Crystal  Space group  System  Method  Result
Ga5AlAs6  C222  -  DFT (PBEsol)  isotropic aggregate VP 5.017 km s⁻¹; polycrystalline transverse sound velocity 2.908 km s⁻¹; elastic-constant Debye temperature TD 339.4 K
Mg2ScSn  P4/mmm  at 4 GPa  DFT (PBEsol)  volume 20.0 A^3/atom
CaAg2GaS4  I-42m  -  MACE-MPA-0 (machine-learned potential)  B0 53 GPa
ordered TiPtAgIn0.5Al0.5  P-4m2  -  r2SCAN meta-GGA  volume 16.4 A^3/atom